Calculated properties

Compound; Symmetry; Case; Theory; Result
tetragonal CsO2; I4/mmm; (100) surface, 11.2 Å film; r2SCAN; calculated band-gap energy 0.00 eV
Ge2Sb2Te5 (GST-225); No. 8; (010) face, 9.0 Å film; SevenNet-l3i5 (machine-learned potential); surface energy 0.13 J/m2